| Compound | Case | Functional | Remark | Molecular E_ads, negative for exothermic adsorption [eV] |
|---|---|---|---|---|
| a-Al2O3 (7.2 OH/nm²) | bis(ethylbenzene)molybdenum adsorbed on a full inhibitor layer of acetylacetone (enol) (bound by Hacac + OH* → C5H7O2* + H2O; 3.6 per nm²), less one molecule per cell,, lateral cell area: 1.11 nm² | r²SCAN+rVV10 | not checked against measurements; crowded by its periodic images; one patch of a glass that a learned potential made; the slab has a lower form | -0.77 |
| Mo(110) (clean surface) | (1-ethyl-1,4-cyclohexadiene)(ethylbenzene)ruthenium adsorbed, lateral cell area: 1.12 nm² | rev-vdW-DF2//r²SCAN+rVV10 | this method missed its lab check on desorption; crowded by its periodic images; the adsorbed molecule has a nearly broken bond | -4.08 |